DFT results

## TiI3 adsorbed on Al-terminated Al3Ti(110)
optB88-vdW//rev-vdW-DF2 results
remark: the same calculation in rev-vdW-DF2 missed its lab check on binding energies
harmonic ΔG_ads at 200 °C, 10 Pa: -1.55 eV
harmonic ΔG_ads at 300 °C, 10 Pa: -1.27 eV
harmonic ΔG_ads at 400 °C, 10 Pa: -1.00 eV

## pristine Ru(0001), C atom (bonded to 2 H and 2 C) of intact adsorbed (2,4-dimethylpentadienyl)(ethylcyclopentadienyl)ruthenium, surface coverage 0.99 nm⁻²
RPBE ΔSCF on r²SCAN+rVV10 geometries results
remark: not checked against measurements; partly dissociated, with a bond stretched by over 18%; the hole is probably overscreened in this small cell; a charge-transfer final state, so the main line may lie higher
core-level C 1s binding-energy shift (relative to C bonded to 2 H and 2 C in gaseous Ru(EtCp)(dmpd), after adding the adsorbate-free surface's work function): -0.19 eV

## gaseous BH2(NMe3), name: dihydrido(trimethylamine)boron
B2GP-PLYP-D3(BJ)//ωB97X-D3(BJ) results
remark: not checked against measurements
vertical ionisation energy (VIE): 5.62 eV
adiabatic IP: 5.05 eV

## NH adsorbed on Co/Si-terminated CoSi(100), in-plane cell area 1.17 nm²
r²SCAN+rVV10//rev-vdW-DF2 results
remark: not checked against measurements; the surface itself rearranges; at best metastable in rev-vdW-DF2; the energy of spin polarization is rev-vdW-DF2's; the slab's lower magnetic state isn't used
E_form per adsorbate (mean, 16.2 nm⁻², reference states NH3(g), H2(g)): 0.45 eV

## Ti2PbC [P63/mmc, No. 194]
HSE results
remark: not checked against measurements
S_F, summed over both spins: 24.2 Å⁻²
average Fermi velocity: 6.36 ×10⁵ m/s
density of states at the Fermi level: 0.421 states/(eV atom)

## gas-phase dissociation SbH2Et⁺ → SbHEt⁺ + H
ωB97M-V//ωB97X-D3(BJ) results
remark: not checked against measurements
0 K dissociation energy: 2.00 eV

## single Rh adatom at a B-type step on Rh(111) with 50% W in the edge row, at every other site
transition-state theory on PBEsol results
remark: the same calculation in r2SCAN+rVV10 missed its lab check on barriers; the added element's arrangement is assumed
adatom jump rate per path on the terrace at 25 °C: 1.6e+07 s⁻¹
adatom jump rate per path on the terrace at 100 °C: 1.8e+08 s⁻¹
adatom jump rate per path on the terrace at 250 °C: 2.7e+09 s⁻¹
adatom jump rate per path on the terrace at 400 °C: 1.2e+10 s⁻¹

## gaseous MoCl(NCMe)⁺, quintet, cation of: (acetonitrile)chloromolybdenum
ωB97X-D3(BJ) results
distance between the molybdenum and chlorine atoms: 2.222 Å
distance between the molybdenum and nitrogen atoms: 2.083 Å
chlorine–molybdenum–nitrogen angle: 110 °

## wurtzite AlN [P63mc], P migration by the vacancy mechanism, path: the lowest for long-range travel within one plane, on N's site, paired with a vacancy of N, charge +1
r²SCAN results
remark: a rival form or path lies close; not checked against measurements
migration energy E_m at ΔV/V_0 = -1.5% (hydrostatic): 5.032 eV
migration energy E_m at ΔV/V_0 = +1.5% (hydrostatic): 4.849 eV
migration energy at -2% biaxial strain in the (001) plane: 4.931 eV
migration energy at +2% biaxial strain in the (001) plane: 4.847 eV
activation energy for migration in the most favorable orientation, uniaxially stressed along [100] to -1% strain: 4.894 eV
activation energy for migration in the most favorable orientation, uniaxially stressed along [100] to +1% strain: 4.893 eV

## bare Al(111), Hf atom (bonded to 4 Cl, and to 3 Al of the surface) of intact adsorbed HfCl4, coverage 0.91 per nm²
r²SCAN ΔSCF on r²SCAN+rVV10 geometries results
remark: its lab check passed, but had no case like this; its calibration, in a metal, may not carry over; less sure for a transition metal in a compound
Hf 4f7/2 core-electron binding energy (CEBE) from E_F on a scale anchored to one measured line: 15.90 eV

## wet-etch step in which aqueous HF2⁻ breaks the Si-H bond of the silicon model cluster SiH(SiH3)2-H, no further explicit waters, etchant at 1 mol/L, associative path
LC-ωPBE-D3(BJ)/SMD//B3LYP-D4 results
remark: this method missed its lab check; the change with temperature is unreliable; with so few waters the separated reactants lie too high, so the etchant seems too reactive
log10 of the Eyring rate constant per bond (s⁻¹) at 80 °C and 1 M etchant: -1.5

## aqueous [VF2(H2O)4], octahedral, quartet
B3LYP-D4/C-PCM with no outer waters results
V–F bond length: 2.026 Å
shortest vanadium–water bond length: 2.205 Å
longest V–water bond distance: 2.218 Å

## gas-phase dissociative electron attachment e⁻ + WF6(SMe2) → WF5(SMe2) + F⁻
r²SCAN-D4//ωB97X-D3(BJ) results
remark: not checked against measurements
reaction threshold energy from thermochemistry at 0 K: 1.01 eV

## a-HfO2 surface, no adsorbates, etch step (*Br)2(*O)2HfBr2 → the surface without it + HfBr4(g) (HfBr4 leaving; once the site has reacted with 4 HBr), surface area of 1.19 nm² per cell
rev-vdW-DF2//r²SCAN+rVV10 results
remark: not checked against measurements; it's only for a move to another site; one patch of a glass that a learned potential made
ΔE_r for forming the adsorbed products, before they desorb: 0.20 eV

## pristine Mo(110), surface Mo atom (bonded to 10 Mo, and to Cl of the adsorbate; level with the adsorbate-free surface's top heavy atom; one of 6 alike) beside reacted SOCl2 (split into S (on Mo), O (on Mo) and 2 × Cl (on Mo)), surface coverage 0.89 nm⁻²
r²SCAN ΔSCF on r²SCAN+rVV10 geometries results
remark: other products may be lower
Mo 3d5/2 core-electron binding energy (CEBE) from E_F on a scale anchored to one measured line: 227.74 eV
Mo 3d5/2 relative binding energy (substrate line set to zero): -0.16 eV
ΔBE_initial(Mo 3d5/2) vs. substrate peak: -0.03 eV
ΔBE_final(Mo 3d5/2) vs. substrate peak: -0.13 eV

## gas-phase dissociative electron attachment e⁻ + SeCl(OEt) → SeCl + OEt⁻
B2GP-PLYP-D3(BJ)//ωB97X-D3(BJ) results
remark: not checked against measurements
reaction threshold energy from thermochemistry at 0 K: 0.74 eV

## rock-salt phase of AlN containing 8.33 at.% Ca (cation basis) and 8.33 at.% O (anion basis), fully relaxed, single Al44Ca4N44O4 SQS
LDA results
remark: not checked against measurements
a: 4.083 Å

## reaction InClI2(g) + e⁻ → InClI⁺(g) + I(g) + 2e⁻
ωB97M-V//ωB97X-D3(BJ) results
remark: not checked against measurements
reaction threshold energy from thermochemistry at 0 K: 10.23 eV

## reaction RuF4* → RuF3* + F* on Al-terminated RuAl(100) precovered with 11.2 F per nm², in-plane cell area 1.07 nm²
rev-vdW-DF2 results
remark: this method missed its lab check on clean surfaces' barriers; the surface itself rearranges; the layer rearranges into a higher form than its reference, and a lower one may exist
intrinsic activation energy of the surface step, from the adsorbed reactant: 0.83 eV
E_a,rev (from separately adsorbed products): 0.45 eV
change in transition-state energy from the clean surface, with both energies relative to the gas: 3.63 eV

## Hf_Nb defect 4.6 Å below the Nb(110) surface
BEEF-vdW on rescaled rev-vdW-DF2 geometries results
remark: the same calculation in rev-vdW-DF2 missed its lab check on pure metals
substitution energy E_sub (Hf on the Nb site, elemental solid reference states): 0.23 eV

## the gas-phase reaction Ru(acac)2(cod) → Ru(acac)(cod) + acac, acac: acetylacetonato, cod: 1,5-cyclooctadiene
a collision-limit estimate on r²SCAN-D4//PBE0-D3(BJ) results
remark: not checked against measurements
common logarithm of an upper bound on the high-pressure-limit rate constant in s⁻¹ at 200 °C: -9.6
common logarithm of an upper bound on the high-pressure-limit rate constant in s⁻¹ at 300 °C: -4.1
common logarithm of an upper bound on the high-pressure-limit rate constant in s⁻¹ at 400 °C: -0.1

## β-Ga2O3 (C2/m) with Al on 2.5% of the Ga sites (9.5×10²⁰ cm⁻³), periodic array of neutral dopants, site beside 6 O, at the undoped r2SCAN lattice, site symmetry m, no spin-orbit coupling
TASK on r²SCAN geometries results
remark: not checked against measurements; another form is close in energy, and other methods may prefer it
dopant scattering strength for electrons 1.19 eV from the band edge at scattering vector 0.67 Å⁻¹, as rms matrix element times cell volume: 30 eV Å³

## the reaction Ti(N(CH3)2)2* → Ti(N(CH3)2)* + N(CH3)2* on Si-terminated C54-TiSi2(111)
rev-vdW-DF2 results
Ti-N separation at the saddle point for the dissociating bond: 2.84 Å
imaginary frequency of the transition state (magnitude, rigid slab): 49 cm-1
net QTAIM charge on the adsorbate in the transition state: 0.23 e
zero-point energy contribution to the forward activation barrier: -0.04 eV

## HfF4(100) with a single HfF4 unit added, reaction Hf(PMe3)* + 4 F* → HfF4(PMe3)(g) at the added Hf atom (originally bonded to 6 F), surface area of 1.52 nm² per cell
RPBE//r²SCAN+rVV10 results
remark: not checked against measurements
desorption energy of the etching product: -0.02 eV

## interstitial Cu in amorphous MgAl2O4, defect charge +2, E_F at mid-gap, mean over cells (lowest-energy site in each)
PBEsol on r²SCAN geometries results
remark: not checked against measurements; a learned potential made the glass
solution energy relative to bulk Cu: 2.62 eV
formation energy with μ_Cu set to the energy of an isolated Cu atom: -1.45 eV

## polar orthorhombic HfO2 containing Si on 6.25% of cation sites and uncompensated V_O on 3.12% of O sites, zero pressure, single Hf30Si2O62 SQS realization, uniform (no nucleation or domain walls) switching via Pbcm with through-plane O displacement past the cations
r²SCAN results
remark: the same calculation in r2SCAN+rVV10 missed its lab check; real films switch at far lower fields
E_c (intrinsic, max. path slope, forward): 36.7 MV/cm
intrinsic switching field from the maximum slope of the energy path, backward: 24.7 MV/cm

## Cu5As2 [Ibam], r2SCAN structure, axes c < a < b
r²SCAN with spin–orbit coupling + Boltzmann transport with a constant relaxation time results
remark: the same calculation in r2SCAN missed its lab check on Hall coefficients for a constant mean free path
ordinary Hall coefficient for B ∥ a and ω_cτ ≪ 1 at 295 K (R_H < 0 for electrons): 0.783 ×10⁻¹⁰ m³/C
295 K ordinary Hall coeff. (low field, B along b, − for electrons, + for holes): 0.752 ×10⁻¹⁰ m³/C
weak-field ordinary Hall constant at 295 K for a c-axis field (positive if hole-like): 1.22 ×10⁻¹⁰ m³/C
directionally averaged low-field Hall coefficient R_0 at T = 295 K: 0.920 ×10⁻¹⁰ m³/C

## cubic yttria [Ia-3, No. 206], Ce incorporated on the Y sublattice, at the 8a Wyckoff position with 6 O nearest neighbours, average distance 2.28 Å
r²SCAN with HSE06 band edges results
remark: less sure for a partly filled d or f shell; the carriers may be the host's own; a charge may not be stable; the host's gap may be too narrow; not checked against measurements
(0/-1) acceptor level above the valence band: 5.33 eV
(0/-1) acceptor level below the conduction band: 0.32 eV

## a-InGaZnO4 (low density, 5.53 g/cc), O atom (bonded to 2 Ga and 1 Zn; 3.81 Å from the defect) at an O vacancy (charge +2; the missing O was bonded to 1 In and 3 Zn; nearest metals Zn at 2.1 Å, In at 2.2 Å, Zn at 2.7 Å, Zn at 2.8 Å and Ga at 3.3 Å)
r²SCAN results
remark: not checked against measurements; a learned potential made the glass; without the cell's charged background, about 0.2 eV higher per unit of positive charge; with the core hole its sign may differ
initial-state O 1s core-level binding energy shift relative to the O average in the defect-free film: 0.48 eV
change in the atom's initial-state O 1s binding energy on introducing the defect: 0.05 eV

## amorphous Ga-Zn oxide (Ga:Zn = 1:2), O atom (bonded to 1 Ga and 2 Zn; 3.75 Å from the defect) at interstitial H (charge +1; as a hydroxyl; nearest metals Ga at 2.4 Å, Zn at 2.5 Å, Zn at 2.6 Å, Ga at 2.8 Å and Zn at 3.1 Å)
r²SCAN results
remark: not checked against measurements; a learned potential made the glass; without the cell's charged background, about 0.2 eV higher per unit of positive charge; with the core hole its sign may differ
initial-state O 1s core-level binding energy shift relative to the O average in the defect-free film: -0.19 eV
change in the atom's initial-state O 1s binding energy on introducing the defect: 0.25 eV

## hydroxylated α-Al2O3(0001), with 15.3 bridging OH per nm², band of the Al-O stretch of OH bonded to two Al and Hf (mixed with the motion of the slab's own bonds; Hf-O stretch of OH bonded to Hf; one mode per cell) at the reacting site after the step O-HfCl3* + H2O → O-HfCl2(OH)* + HCl (earlier: HfCl4 binds at O-H and loses Cl as HCl), 1.4 nm² cell
GGA-PBEsol results
remark: the product may have lower forms
avg. bond length (stretching bonds): 1.863 Å

## zinc-blende GeSi, Ru incorporated on the Ge sublattice, ordered model, charge q = 0, n_def = 1×10²⁰ cm⁻³
r²SCAN + T-matrix and Boltzmann transport results
remark: this method missed its lab check; the real, disordered material conducts heat much less well
κ_L (300 K, boundary MFP 20 nm): 8.73 W/(m K)
κ_L (300 K, boundary MFP 100 nm): 20.6 W/(m K)
κ_L (300 K, boundary MFP 1000 nm): 46.0 W/(m K)